First-principles data

CdZnCl4 (C2/m), 2D form, thickness of 2 layers by PBE+D3(BJ) -> cleavage energy Ecl 0.21 J m⁻²
GeBi2Te4 (R3m), 2D form, layer count 1 by rSCAN (remark: doubtful: it includes the strain energy of another functional's geometry) -> ΔHf -0.16 eV atom⁻¹
Sb4Se3Te3 (P-1), P substituting for Te (3-fold site), 1 in 9 by revPBE -> calculated ε(lowest unoccupied) − ε(highest occupied) 0.000 eV
In4Al2N5P (Cm), Zn substituting for Al (site 2 of 2), 1 in 4 by DFT (LDA) (remark: doubtful: it includes the strain energy of another functional's geometry) -> substitution energy 2.17 eV